Simulation summary

Task: estimate the PBEsol + Kubo-Greenwood result for randomly distributed Si vacancies in orthorhombic iridium monosilicide (IrSi) (space group Pnma) (c = 6.0/100 per lattice site, or 12% relative to Si sites only, static ions, directional average) (remark: not checked against measurements; part may come from the host's own distortion; a cell changed shape, which a film might not allow).
Answer: residual resistivity ρ$_{0}$ 198 μΩ cm and residual resistivity per unit defect concentration 33 μΩ cm per % of sites

Task: estimate the PBEsol + Kubo-Greenwood result for antisite disorder in RhAl (space group Pm-3m) (long-range order parameter 0.91, where 1 is ordered and 0 random, atoms at rest, averaged over directions) (remark: not checked against measurements).
Answer: residual resistivity ρ$_{0}$ 159 μΩ cm

Q: What does LDA + Kubo-Greenwood on PBEsol geometries give for randomly distributed Ti vacancies in orthorhombic TiAl$_{2}$ (space group Cmmm) (c = 6.2/100 per lattice site, or 19% relative to Ti sites only, static ions, directional average) (remark: not checked against measurements)?
A: The residual resistivity ρ$_{0}$ is 138 μΩ cm and the residual resistivity per unit defect concentration is 22 μΩ cm per % of sites.

Task: estimate the PBEsol + Kubo-Greenwood result for aluminum atoms randomly occupying tantalum lattice sites in tetragonal tantalum trialuminide (Al$_{3}$Ta) (space group I4/mmm) (DO22 structure, 6.2 defects/100 lattice sites = 25% of Ta positions, stationary atoms, avg. over all directions) (remark: not checked against measurements; the host has few or slow carriers, so it may be off severalfold; spin-orbit coupling, which is left out, would probably raise it).
Answer: residual resistivity ρ$_{0}$ 178 μΩ cm and residual resistivity per unit defect concentration 28 μΩ cm per % of sites

Task: estimate the PBEsol + Kubo-Greenwood result for atomic site-swapping disorder in orthorhombic nickel monosilicide (NiSi) (space group Pnma) (chemical long-range order 0.75 on a scale from 0 for random to 1 for ordered, stationary atoms, mean over directions) (remark: not checked against measurements; the lattice partly rebuilt itself on relaxing; a cell changed shape, which a film might not allow; not fully relaxed).
Answer: residual resistivity ρ$_{0}$ 104 μΩ cm

Task: estimate the r2SCAN + Kubo-Greenwood on PBEsol geometries result for aluminum atoms randomly occupying copper lattice sites in tetragonal copper dialuminide (CuAl$_{2}$) (space group I4/mcm) (c = 6.2/100 per lattice site, or 19% relative to Cu sites only, static ions, directional average) (remark: not checked against measurements; the extrapolation to zero broadening is over 20% unsure; may be somewhat high, as the method gives the perfect crystal a resistivity too).
Answer: residual resistivity ρ$_{0}$ 5.1 μΩ cm and residual resistivity per unit defect concentration 0.82 μΩ cm per % of sites

Task: estimate the r2SCAN + Kubo-Greenwood on PBEsol geometries result for antisite disorder in RuAl (space group Pm-3m) (long-range order parameter 0.51, where 1 is ordered and 0 random, atoms at rest, averaged over directions) (remark: not checked against measurements; run without spin, though such a defect may be magnetic).
Answer: residual resistivity ρ$_{0}$ 239 μΩ cm

Q: What does PBEsol + Kubo-Greenwood give for atomic site-swapping disorder in tetragonal zirconium trialuminide (Al$_{3}$Zr) (space group I4/mmm) (D0₂₃-type, degree of long-range order 0.00 on a scale from 0 (random) to 1 (ordered), no phonons, directionally averaged) (remark: not checked against measurements; the lattice partly rebuilt itself on relaxing; a cell changed shape, which a film might not allow)?
A: The residual resistivity ρ$_{0}$ is 130 μΩ cm.

Q: What does PBEsol + Kubo-Greenwood give for atomic site-swapping disorder in tetragonal diplatinum silicide (Pt$_{2}$Si) (space group I4/mmm) (chemical long-range order 0.75 on a scale from 0 for random to 1 for ordered, stationary atoms, mean over directions) (remark: not checked against measurements; spin-orbit coupling, which is left out, would probably raise it; even the perfect host changes shape in PBEsol, so it may not keep this structure; the lattice partly rebuilt itself on relaxing; a cell changed shape, which a film might not allow)?
A: The residual resistivity ρ$_{0}$ is 112 μΩ cm.

Task: estimate the LDA + Kubo-Greenwood on PBEsol geometries result for randomly distributed Si vacancies in hexagonal niobium disilicide (NbSi$_{2}$) (space group P6$_{2}$22) (c = 3.2/100 per lattice site, or 5% relative to Si sites only, static ions, directional average) (remark: not checked against measurements).
Answer: residual resistivity ρ$_{0}$ 128 μΩ cm and residual resistivity per unit defect concentration 40 μΩ cm per % of sites

Q: What does LDA + Kubo-Greenwood on PBEsol geometries give for a random distribution of interstitial hydrogen in cubic copper (Cu) (space group Fm-3m) (mean over directions with stationary atoms, 5.8 defects for every 100 sites of the host lattice) (remark: not checked against measurements)?
A: The residual resistivity ρ$_{0}$ is 6.6 μΩ cm and the residual resistivity per unit defect concentration is 1.1 μΩ cm per % of sites.

Q: What does LDA + Kubo-Greenwood on PBEsol geometries give for Ta$_{30}$Al$_{45}$C$_{25}$ (amorphous) (generated by the melt-quench method, ionic motion neglected) (remark: the same calculation in r2SCAN missed its lab check on glasses; some light atoms bonded to each other; a learned potential made the glass)?
A: The residual resistivity ρ$_{0}$ is 178 μΩ cm.